Q: What does DFT-r2SCAN give for intermetallic La4Au3Zn (Pmm2)?
A: The net spin moment (with spin-orbit coupling) is 0.14 μB per formula unit.